crystal & space group & system & method & remark & top zone-centre optical mode [1/cm] \\
\hline
hexagonal Sc₄GaC₂Sb & P6̄m2 & - & GGA-PBEsol & without LO-TO splitting & 557 \\
tetragonal V₂Pd₃ & I4/mmm & - & MEAM (force field) & without LO-TO splitting & 266 \\
cubic NbCo₃Te₄ & P4̄3m & - & PET-OMat-S (machine-learned potential) & without LO-TO splitting & 242 \\
monoclinic KTlIn₂Cl₄ & P2/m & - & GGA-PBEsol & without LO-TO splitting & 152 \\
CoNi5 & P-62m & - & GGA-PBEsol & without LO-TO splitting & 307 \\
tetragonal Pd₅Au & P4/mmm & - & EAM (force field) & without LO-TO splitting & 204 \\
rhombohedral AgInSn & R3m & - & PET-OMAD-S (machine-learned potential) & doubtful: it relaxed to a cell whose proportions differ from the given one's by over 8%; without LO-TO splitting & 127 \\
L10 FeNi & P4/mmm & at 8 GPa & EAM (force field) & without LO-TO splitting & 552 \\
orthorhombic Fe₄Co₃MnB₄ & Amm2 & - & PET-OMat-S (machine-learned potential) & without LO-TO splitting & 549 \\
rhombohedral Cu₂AlInO₄ & R3̄m & - & SevenNet-l3i5 (machine-learned potential) & without LO-TO splitting & 738 \\
In2Al4N5Sb & P3m1 & - & MACE-MPA-0 (machine-learned potential) & without LO-TO splitting & 771 \\
hexagonal UPd₂Al₃ & P6/mmm & - & MACE-MPA-0 (machine-learned potential) & not the ground state; without LO-TO splitting & 392 \\
monoclinic C₆H₄N₂Se & P2₁/c & - & r2SCAN+D3(BJ) & without LO-TO splitting & 3204 \\
monoclinic Cu₂SnSeS₂ & Cc & - & PET-OMAD-S (machine-learned potential) & without LO-TO splitting & 328 \\
orthorhombic Ir₃Pt₉Al₄ & Amm2 & - & SevenNet-l3i5 (machine-learned potential) & without LO-TO splitting & 348 \\
tetragonal Ba₂TaPt₄Si₃ & P4̄m2 & - & PET-OMat-S (machine-learned potential) & without LO-TO splitting & 263 \\
tetragonal LiBa₂CuO₄ & P4/mmm & - & vdW-DF2 & without LO-TO splitting & 440 \\
LuIrAl & P-62m & - & r²SCAN & without LO-TO splitting & 334 \\
Li2CdGeSe2Te2 & Fmm2 & - & SevenNet-0 (machine-learned potential) & without LO-TO splitting & 314 \\
rhombohedral CdGe₂ & R3̄m & - & r²SCAN & without LO-TO splitting & 228 \\
cubic Sr₂AgBi & Fm3̄m & - & GGA-PBEsol & without LO-TO splitting & 114 \\
tetragonal Ba₄SbTe₂Cl & I4/mmm & - & PET-MAD-S 1.6+D3(BJ) (machine-learned potential) & without LO-TO splitting & 122 \\
tetragonal Sr₂Pt₃CdSb₄ & P4̄m2 & - & PET-OMat-S (machine-learned potential) & without LO-TO splitting & 172 \\
tetragonal PdNi₂Zn & P4/mmm & - & PET-OMat-S (machine-learned potential) & without LO-TO splitting & 246 \\